Computed values

HISS predicts that a threefold-coordinated N with a dangling bond (bonded to three Ga) near the Al2O3/GaN(0001) interface (1.0 Å into the GaN from interface 2, the N face, (000-1), of GaN against Al2O3, total charge +1, reaction: among the atoms of N-H + H on an anion, a step that breaks N-H, O-H, Al-O, Al-O and Al-O and forms N-H, O-Al and O-H) (remark: one path at one site in one model; a more direct path may be much lower; more than one step, with one saddle converged; not checked against measurements) has an E(TS) − E(neutral DB) − E(H2, gas) − E(hole at GaN VBM) of -2.87 eV.